DFT results

We ran TASK on ordered Sc0.6In0.2Al0.2N (Imm2) and found that its computed smallest direct gap is 2.040 eV. When ordered HgSe0.75Te0.25 (P3m1) is calculated with PET-MAD-S 1.6 (machine-learned potential) (remark: without LO-TO splitting), the highest zone-center phonon frequency is 174 cm⁻¹. We ran r²SCAN on GaMgPd2 (P63/mmc) and found that its formation energy is -0.6 eV per atom. When CaP (P-6m2) is calculated with HSE06, the computed band gap is 1.0 eV. When CsRbGeBr4 (I4mm) is calculated with r²SCAN, the mean electron effective mass is 0.20 electron masses. We ran HSE06 on NbRu2Ta2W (Cmmm) and found that its volume is 16 Å³ per atom. When half-Heusler lithium zinc arsenide (F-43m) (+2% uniaxial strain along [110]) is calculated with r²SCAN, the energy relative to the unstrained cell is 2.497 meV/atom and the uniaxial stress, positive in tension is 2.329 GPa. When AsPSc2Se6Te2 (P1) is calculated with PBEsol, the lowest optical phonon at the zone centre (negative if imaginary) is 26.64 cm⁻¹. We ran r²SCAN on Cs2IKO (P4/mmm) and found that its mean electron effective mass is 0.40 electron masses. When Al4GaRhSc (P4/mmm) is calculated with HSEsol+SOC, the computed band gap is 0.0 eV. We ran PBEsol on Pb4SnS4Se (R-3m) and found that its volume is 26 Å³ per atom. When KCuSe (P-6m2) is calculated with HSE06, the computed band gap is 1.2 eV. We ran HSE06 on GaPt2SbZr2 (I-42d) and found that its computed band gap is 1.4 eV. We ran PBEsol on TiTa2Mn3 (P4/mmm) and found that its lowest optical phonon at the zone centre (negative if imaginary) is 81.62 cm⁻¹. When iron disilicide (FeSi2) (Fmmm) is calculated with PBEsol, the formation energy is -0.4 eV per atom. Experimentally, FeSi2 (Cmce) has a formation enthalpy of -18.6 kcal/mol (298 K). When caesium bromide (CsBr) (P63/mmc) is calculated with LDA, the volume is 43 Å³ per atom.